a switching path (energies and Berry phases in r2SCAN+rVV10) gives Ag3SI (R3) an intrinsic ferroelectric switching field Esw of 14.4 MV/cm.
a switching path (energies and Berry phases in r2SCAN+rVV10) gives Rb2Nb2OSe5 (P21) an intrinsic ferroelectric switching field Esw of 68.6 MV/cm.